Computed values

NiCl₂ on the Al-terminated (101̄1) surface of Ni₂Al₃ | rev-vdW-DF2 | vibrational zero-point energy change accompanying adsorption: 0.02 eV | net Bader charge of the adsorbate: -2.85 e | adsorption-induced work function change at a coverage of one adsorbate per 1.21 nm²: 0.64 eV | upper end of the adsorbate's harmonic vibrational spectrum: 265 cm^-1
SiBr₃CH₃ on the Si-terminated (110) surface of Mo₅Si₃ | rev-vdW-DF2 (remark: an adsorbed state has a lower form, perhaps behind a barrier) | vibrational zero-point energy change accompanying adsorption: 0.02 eV | net Bader charge of the adsorbate: -0.04 e | adsorption-induced work function change at a coverage of one adsorbate per 1.01 nm²: -0.75 eV | upper end of the adsorbate's harmonic vibrational spectrum: 3041 cm^-1